Calculated properties

* Al4CN2O in I-42m, neutral C vacancy, 40-atom cell: AM05 total spin magnetic moment of the cell 2 μ_B, highest spin moment of any atom 0.076 μ_B
* Cu2CoTi3S8 in No. 166, P dopant on a S site (next to 1 Cu and 3 Ti), substitution level 1/16: hybrid DFT (HSE06) total spin magnetic moment of the cell 0.902 μ_B, highest spin moment of any atom 0.274 μ_B